DFT results

With HSE03, we obtain for MoNi5 (Cmmm) a N(E) within ~0.4 eV of E_F of 0.666 states/eV per atom.

Calculations on the Sc-Ni-Au compound ScNi2Au (P4/mmm, #123) with r2SCAN+rVV10 (remark: doubtful) yield a N(E) within ~0.4 eV of E_F of 0.331 states/eV per atom.

With r2SCAN, we obtain for a hydrogen dopant on an oxygen site (4-fold site) in calcium copper oxide (CaCu2O3) (Pmmn, #59) (4.17% H) a N(E) within ~0.4 eV of E_F of 0.274 states/eV per atom.

Calculations on anti-CdI2-type dititanium monoxide (P-3m1, #164) with HISS yield a N(E) within ~0.4 eV of E_F of 0.236 states/eV per atom.

With PBEsol, we obtain for CaLa2SbN (P4/mmm, #123) a N(E) within ~0.4 eV of E_F of 0.660 states/eV per atom.

Calculations on a tungsten dopant on a titanium site (site 3 of 3) in hafnium niobium titanium carbide (HfNbTi3C5) (R3m, #160) (1 in 12) with PBEsol yield a N(E) within ~0.4 eV of E_F of 0.254 states/eV per atom.

With LDA, we obtain for the La-Co-Sn compound La9Co2Sn3 (P-3m1, #164) a N(E) within ~0.4 eV of E_F of 0.837 states/eV per atom.

With PBEsol, we obtain for an indium dopant on a silicon site (4-fold site) in lanthanum gold gallium silicide (La2Au4GaSi3) (C222, #21) (1 in 9) a N(E) within ~0.4 eV of E_F of 0.348 states/eV per atom.

Calculations on In5GaTe4Se2 (P3m1, #156) with r2SCAN yield a N(E) within ~0.4 eV of E_F of 0.408 states/eV per atom.

Calculations on a platinum dopant on a palladium site in Sc-Ru-Pd compound Sc4Ru3Pd (P4/mmm, #123) (1 in 4) with r2SCAN+SOC yield a N(E) within ~0.4 eV of E_F of 0.535 states/eV per atom.

Calculations on a neutral vacant tin site (site 2 of 5) in ordered Sn0.3125Ge0.5625Si0.125 (Cm, #8) (48-atom cell) with PBEsol yield a N(E) within ~0.4 eV of E_F of 0.175 states/eV per atom.

Calculations on the Ca-Mg-In compound CaMgIn (P31m, #157) with BEEF-vdW yield a N(E) within ~0.4 eV of E_F of 0.577 states/eV per atom.

With HISS, we obtain for a neutral germanium-on-silicon antisite defect in Ba2CuGeSi2 (Fmmm, #69) (24-atom cell) a N(E) within ~0.4 eV of E_F of 0.188 states/eV per atom.

Calculations on a neutral vacant tin site in Zr-Sn compound Zr2Sn (I4/mcm, #140) (24-atom cell) with PBEsol yield a N(E) within ~0.4 eV of E_F of 0.736 states/eV per atom.

With HSE06, we obtain for a nickel dopant on a platinum site in Ta-Pt-Cu-Zn compound TaPtCuZn (F-43m, #216) (1 in 8) a N(E) within ~0.4 eV of E_F of 0.270 states/eV per atom.

With r2SCAN, we obtain for a neutral Sr vacancy in BaSrPt (P3m1) (27-atom cell) a N(E) within ~0.4 eV of E_F of 0.496 states/eV per atom.

Calculations on a neutral Br vacancy in Tl2WCl4Br2 (C2/m) (36-atom cell) with r2SCAN yield a N(E) within ~0.4 eV of E_F of 0.827 states/eV per atom.

Calculations on K4W2OCl10 (I4/mmm) with r2SCAN yield a N(E) within ~0.4 eV of E_F of 0.619 states/eV per atom.

Calculations on MgHfPt2As2 (I-42d) with optB88-vdW yield a N(E) within ~0.4 eV of E_F of 0.095 states/eV per atom.

Calculations on a neutral vacant selenium site in TiSnSe2Te2 (P2/m, #10) (24-atom cell) with LDA yield a N(E) within ~0.4 eV of E_F of 0.429 states/eV per atom.

With r2SCAN, we obtain for cabriite (Pd2CuSn) a N(E) within ~0.4 eV of E_F of 0.439 states/eV per atom.

With PBEsol, we obtain for a tantalum dopant on a titanium site (14-fold site) in Ti-Ru compound Ti3Ru (P4/mmm, #123) (1 in 24) a N(E) within ~0.4 eV of E_F of 1.141 states/eV per atom.

With rVV10, we obtain for In substituting for V (site 2 of 2) in TaV2SnS8 (P2/m) (1 in 4) a N(E) within ~0.4 eV of E_F of 0.431 states/eV per atom, a spin polarization around the Fermi energy of 59.91 %, a net spin magnetisation per cell of 3.49 μB and a largest local spin magnetic moment μ_spin of 1.443 μB.

Calculations on a neutral Y-on-In antisite in Y4InSnC2 (P-6m2) (32-atom cell) with r2SCAN yield a N(E) within ~0.4 eV of E_F of 0.416 states/eV per atom.